{"compound": "1T-HfS2", "system": "Re_Hf, on 1 of 9 sublattice sites", "method": "PET-OMat-S (machine-learned potential)", "remark": "doubtful: it includes the strain energy of another functional's geometry", "substitutional energy [eV]": 4.71}
{"compound": "Ba3InGaSn2", "space_group": "Imm2", "method": "DFT-r2SCAN", "lattice constant a [Å]": 4.682, "unit-cell edge length b [Å]": 5.244, "lattice parameter c [Å]": 20.94, "D_calc [g/cc]": 5.385, "⟨dNN⟩ [Å]": 3.119, "mean bond length at the Ba site for 7-fold coordination [Å]": 3.682}
{"compound": "CoSn", "system": "film with its surfaces parallel to the (10-10) planes, roughly 10 Å in thickness, outermost Sn sites occupied by Pb", "method": "PBEsol+SOC", "net magnetic moment μ [μ_B/atom]": 0.03}
{"compound": "TaNb2WCo8", "space_group": "P3m1", "method": "AM05", "electronic DOS in a window of about ±0.4 eV centered on the Fermi energy [states/eV per atom]": 1.514}
{"compound": "CaMg6ZnO8", "space_group": "P4/mmm", "system": "neutral Li interstitial, 32-atom cell", "method": "optB88-vdW", "remark": "doubtful", "net spin magnetic moment per cell [μ_B]": 0.086, "largest local spin magnetic moment μ_spin [μ_B]": 0.028}
{"compound": "Ti4NbC4", "space_group": "I4/m", "system": "N_C, on 1 of 16 sublattice sites", "method": "r2SCAN+D3(BJ)", "remark": "doubtful: it includes the strain energy of another functional's geometry", "substitutional energy [eV]": -2.10}
{"compound": "Ti3MoNi2(1 1 0) surface", "space_group": "P4/mmm", "system": "6.6 Å thick film", "method": "DFT-HSE06", "electron work function [eV]": 4.33}
{"compound": "Y4CuSn8", "space_group": "Pmm2", "system": "La_Y (site 2 of 4), on 1 of 8 sublattice sites", "method": "HSE12s", "electronic DOS in a window of about ±0.4 eV centered on the Fermi energy [states/eV per atom]": 0.310}
{"compound": "Mg3CuAl3Ge2(10-10) surface", "space_group": "P-62m", "system": "11.6 Å thick film", "method": "DFT-r2SCAN", "electron work function [eV]": 3.88}
{"compound": "CuAsF5", "space_group": "C2/c", "system": "atomically thin sheet, 2-layer stack", "method": "HSE06+D3", "remark": "not the ground state", "cleaving energy [J m⁻²]": 0.34}
{"compound": "TiSnS4", "space_group": "I-4", "system": "Ga_Ti, on 1 of 5 sublattice sites", "method": "DFT-r2SCAN", "lattice constant a [Å]": 5.589, "lattice parameter c [Å]": 10.17, "mean distance between the dopant and its 4 nearest neighbours [Å]": 2.278, "ΔV/V (per-atom volumes) [%]": -1.472}
{"compound": "Ru2PtAg", "space_group": "Cm", "system": "neutral Ru_Pt, 36 atoms per supercell, pure elements as reference", "method": "DFT-r2SCAN", "defect formation energy [eV]": 0.63}
{"compound": "MgCd2ZnO4", "space_group": "P2/m", "system": "neutral v_Zn, 32 atoms per supercell, pure elements as reference", "method": "PET-MAD-S 1.6 (machine-learned potential)", "defect formation energy [eV]": 5.45}
{"compound": "ScGe2TaO8", "space_group": "I-4m2", "system": "Cl_O (site 1 of 2), on 1 of 32 sublattice sites", "method": "DFT-r2SCAN", "net spin magnetic moment per cell [μ_B]": 1, "largest local spin magnetic moment μ_spin [μ_B]": 0.128}
{"compound": "Sc3AlO6", "space_group": "R-3", "system": "Br_O (site 2 of 2), on 1 of 24 sublattice sites", "method": "optB88-vdW", "net spin magnetic moment per cell [μ_B]": 0.999, "largest local spin magnetic moment μ_spin [μ_B]": 0.276}
{"compound": "Na2TlSbI6", "space_group": "R3", "system": "neutral I vacancy (site 2 of 2), 30-atom cell, from the pure elements", "method": "DFT-PBEsol", "defect formation energy [eV]": 2.03}